DFT results

[PBEsol+DMFT] Cr3W5N8 (P3m1): largest lasting moment of a d shell in the paramagnet = 1.921 μB, largest instantaneous moment of a d shell = 2.484 μB